Computed values

Formula, Symmetry, Method, Remark, Net moment [μB/atom]
NiDy3Si2, Pnma, r²SCAN, 4f moments left out; the magnetic order is undecided, 0.1